Simulation summary

intermetallic Ni3Cu2Al [P-3], neutral nickel-on-aluminum antisite, 36-atom supercell, referenced to the pure elements
functional: PET-OMat-S (machine-learned potential)
formation enthalpy: 1.73 eV

TaFe2Al [P4/mmm], neutral Ta vacancy, 32-atom cell, from the pure elements
functional: MACE-MPA-0 (machine-learned potential)
formation enthalpy: 3.37 eV

Hf2Se3Te [P2/m], neutral oxygen interstitial, 24-atom supercell, referenced to the pure elements
functional: rVV10
formation enthalpy: -2.38 eV

Ga2AlP3 [P-4m2], neutral Ga vacancy (site 2 of 3), 48-atom cell, from the pure elements
functional: DFT (LDA)
remark: doubtful: it includes the strain energy of another functional's geometry
formation enthalpy: 4.60 eV

intermetallic SrAuZn3 [I4mm], neutral vacant gold site, 25-atom supercell, referenced to the pure elements
functional: DFT-PBEsol
formation enthalpy: 1.53 eV

intermetallic LaSc2Ga2 [I4/mmm], neutral gallium-on-lanthanum antisite, 25-atom supercell, referenced to the pure elements
functional: DFT-PBEsol
formation enthalpy: 3.02 eV

WAlN2 (tungsten aluminum nitride) [P3m1], neutral nitrogen self-interstitial, 32-atom supercell, referenced to the pure elements
functional: MS-PBEl
remark: doubtful: it includes the strain energy of another functional's geometry
formation enthalpy: 1.62 eV

VNi2Si3 (vanadium nickel silicide) [R3m], neutral vacant nickel site (next to 5 Si and 3 V), 24-atom supercell, referenced to the pure elements
functional: DFT-r2SCAN
formation enthalpy: 1.64 eV

ScSbO4 [I4_1md], neutral vacant scandium site, 24-atom supercell, referenced to the pure elements
functional: DFT-PBEsol
formation enthalpy: 14.52 eV

TiTaNb2C3 (titanium tantalum niobium carbide) [R3m], neutral tantalum-on-titanium antisite, 28-atom supercell, referenced to the pure elements
functional: DFT-r2SCAN
formation enthalpy: 0.35 eV

Cs3OsO4 (cesium osmium oxide) [I4/mmm], neutral vacant cesium site (4-fold site), 32-atom supercell, referenced to the pure elements
functional: MACE-MPA-0 (machine-learned potential)
formation enthalpy: 0.71 eV

intermetallic Ti3CuAl8 [Imm2], neutral vacant aluminum site (site 7 of 8), 24-atom supercell, referenced to the pure elements
functional: DFT-PBEsol
formation enthalpy: 2.04 eV

Cs2BaSn2Te4 (cesium barium tin telluride) [C2/m], neutral vacant cesium site, 27-atom supercell, referenced to the pure elements
functional: DFT-HSE06
remark: doubtful: it includes the strain energy of another functional's geometry
formation enthalpy: 2.56 eV

LaZrNi2Ge2 (lanthanum zirconium nickel germanide) [P-3m1], neutral nickel-on-lanthanum antisite, 24-atom supercell, referenced to the pure elements
functional: DFT-r2SCAN
formation enthalpy: 4.05 eV

RbPb2Br5 (rubidium lead bromide) [I4/mcm], neutral vacant rubidium site, 32-atom supercell, referenced to the pure elements
functional: DFT-r2SCAN
formation enthalpy: 5.24 eV

Hf4ZrSe8Te2, neutral zirconium-on-hafnium antisite (site 2 of 4) in a sheet, 30-atom supercell, referenced to the pure elements
functional: DFT-PBEsol
formation enthalpy: -0.06 eV